barium lanthanum gallium oxide BaLaGa3O7 in #35
functional: AMSET without the carriers' screening of phonons (r2SCAN's bands fitted to HSE06's, with spin-orbit coupling)
relative contribution of polar optical phonons to electron scattering in the pure crystal at 900 K: 99 %
n-type power factor anisotropy at 900 K (AMSET, best-axis peak over worst-axis value at the same doping): 1.2
AMSET power factor at 900 K and optimal electron doping along the most favourable axis: 2.1 μW/(cm K²)
AMSET n-type conductivity at 900 K for n = 10¹⁹ cm⁻³: 10 S/cm
electron mobility at n = 10¹⁹ cm⁻³ and 900 K (AMSET): 7 cm²/Vs

copper zinc aluminum sulfide CuZn2AlS4 in #121
functional: AMSET without the carriers' screening of phonons (r2SCAN's bands fitted to HSE06's, with spin-orbit coupling)
relative contribution of polar optical phonons to electron scattering in the pure crystal at 900 K: 94 %
n-type power factor anisotropy at 900 K (AMSET, best-axis peak over worst-axis value at the same doping): 1.1
AMSET power factor at 900 K and optimal electron doping along the most favourable axis: 5.8 μW/(cm K²)
AMSET n-type conductivity at 900 K for n = 10¹⁹ cm⁻³: 66 S/cm
electron mobility at n = 10¹⁹ cm⁻³ and 900 K (AMSET): 41 cm²/Vs

KYTe2 in R-3m
functional: AMSET without the carriers' screening of phonons (r2SCAN's bands fitted to HSE06's, with spin-orbit coupling)
relative contribution of polar optical phonons to electron scattering in the pure crystal at 900 K: 97 %
n-type power factor anisotropy at 900 K (AMSET, best-axis peak over worst-axis value at the same doping): 6.2
AMSET power factor at 900 K and optimal electron doping along the most favourable axis: 18.8 μW/(cm K²)
AMSET n-type conductivity at 900 K for n = 10¹⁹ cm⁻³: 11 S/cm
electron mobility at n = 10¹⁹ cm⁻³ and 900 K (AMSET): 7 cm²/Vs

aluminum molybdenum oxide Al2MoO6 in #136
functional: AMSET without the carriers' screening of phonons (r2SCAN's bands fitted to HSE06's, with spin-orbit coupling)
relative contribution of polar optical phonons to electron scattering in the pure crystal at 900 K: 99 %
n-type power factor anisotropy at 900 K (AMSET, best-axis peak over worst-axis value at the same doping): 3.7
AMSET power factor at 900 K and optimal electron doping along the most favourable axis: 4.9 μW/(cm K²)
AMSET n-type conductivity at 900 K for n = 10¹⁹ cm⁻³: 4 S/cm
electron mobility at n = 10¹⁹ cm⁻³ and 900 K (AMSET): 3 cm²/Vs

Pb3(AsO4)2 in #15
functional: AMSET without the carriers' screening of phonons (r2SCAN's bands fitted to HSE06's, with spin-orbit coupling)
relative contribution of polar optical phonons to electron scattering in the pure crystal at 900 K: 99 %
n-type power factor anisotropy at 900 K (AMSET, best-axis peak over worst-axis value at the same doping): 1.6
AMSET power factor at 900 K and optimal electron doping along the most favourable axis: 1.8 μW/(cm K²)
AMSET n-type conductivity at 900 K for n = 10¹⁹ cm⁻³: 3 S/cm
electron mobility at n = 10¹⁹ cm⁻³ and 900 K (AMSET): 2 cm²/Vs

zinc tungsten oxide ZnWO4 in #13
functional: AMSET without the carriers' screening of phonons (r2SCAN's bands fitted to HSE06's, with spin-orbit coupling)
relative contribution of polar optical phonons to electron scattering in the pure crystal at 900 K: 99 %
n-type power factor anisotropy at 900 K (AMSET, best-axis peak over worst-axis value at the same doping): 1.6
AMSET power factor at 900 K and optimal electron doping along the most favourable axis: 2.1 μW/(cm K²)
AMSET n-type conductivity at 900 K for n = 10¹⁹ cm⁻³: 2 S/cm
electron mobility at n = 10¹⁹ cm⁻³ and 900 K (AMSET): 1 cm²/Vs

Cu2Zn3Sb4O16 in #1
functional: AMSET without the carriers' screening of phonons (r2SCAN's bands fitted to HSE06's, with spin-orbit coupling)
relative contribution of polar optical phonons to electron scattering in the pure crystal at 900 K: 89 %
n-type power factor anisotropy at 900 K (AMSET, best-axis peak over worst-axis value at the same doping): 3.1
AMSET power factor at 900 K and optimal electron doping along the most favourable axis: 0.3 μW/(cm K²)
AMSET n-type conductivity at 900 K for n = 10¹⁹ cm⁻³: 0.00 S/cm
electron mobility at n = 10¹⁹ cm⁻³ and 900 K (AMSET): 0.0 cm²/Vs

ScGa(BO3)2 in R-3
functional: AMSET without the carriers' screening of phonons (r2SCAN's bands fitted to HSE06's, with spin-orbit coupling)
relative contribution of polar optical phonons to electron scattering in the pure crystal at 900 K: 94 %
n-type power factor anisotropy at 900 K (AMSET, best-axis peak over worst-axis value at the same doping): 2.6
AMSET power factor at 900 K and optimal electron doping along the most favourable axis: 2.2 μW/(cm K²)
AMSET n-type conductivity at 900 K for n = 10¹⁹ cm⁻³: 0.00 S/cm
electron mobility at n = 10¹⁹ cm⁻³ and 900 K (AMSET): 0.0 cm²/Vs